Computed values

Compound & Symmetry & System & Theory & Remark & Result \\
\hline
trigonal Ni3IrSe8 & No. 164 & 2D form, 1 layer & r²SCAN+D3(BJ) & - & cleavage energy 0.68 J/m² \\
Sr3BSbO3 & P63/mmc & Se substituting for Sb, 1 in 6 & GGA-PBEsol & doubtful: the moment doesn't fit the electron count, so bands are partly filled on this k-mesh & net spin moment of the cell 0.889 μB; largest spin moment on one atom 0.019 μB \\
hexagonal Bi2Si3O9 & No. 176 & Nb replacing Bi, 1 in 4 & HSE06 hybrid DFT & - & computed widest gap near the Fermi level 2.518 eV; computed gap between filled and empty levels 1.759 eV; net spin moment of the cell 2 μB; largest spin moment on one atom 1.476 μB \\
monoclinic Tl5Cl3Br2 & No. 12 & O replacing Cl (6-fold site), 16.7% O & HSE12 & - & computed gap between filled and empty levels 1.656 eV; net spin moment of the cell 1 μB; largest spin moment on one atom 0.592 μB \\
monoclinic Cd2ZnBe2SSe4 & No. 8 & - & PET-OMat-S (machine-learned potential) & - & formation energy -0.68 eV per atom \\
(100)-oriented tetragonal NbNaK2O4 surface & No. 82 & 11.4 Å film & HSE12s & - & electron affinity 1.30 eV \\
hexagonal Pd3CuCo12 & No. 187 & - & PET-OMat-S (machine-learned potential) & - & shear modulus (Hill average) 78.51 GPa; Young's modulus (Hill average) 204.9 GPa; elastic constant C11 296.9 GPa; elastic constant C12 134.7 GPa; elastic constant C13 99.91 GPa; elastic constant C33 315.5 GPa \\
CaRu2SO5 & Cm & - & GGA-PBEsol & - & volume 13.4 Å³ per atom \\
(100)-oriented tetragonal NiYP2 surface & No. 119 & 5.7 Å film & GGA-PBEsol & - & density of states within about 0.2 eV of the Fermi level 0.547 states/eV per atom \\
trigonal ZnVSrF6 & No. 149 & - & r2SCAN meta-GGA & - & lattice constant a 5.387 Å; lattice constant c 5.180 Å \\
CdZn5S5Se & Cm & P substituting for S (site 1 of 5), 1 in 15 & DFT-LDA & doubtful: it includes the strain energy of another functional's geometry & substitution energy 2.51 eV \\
In4Al2N3P3 & Cm & neutral In vacancy (next to 3 N and 1 P), 36-atom cell & r²SCAN+SOC & - & density of states within about 0.4 eV of the Fermi level 0.246 states/eV per atom \\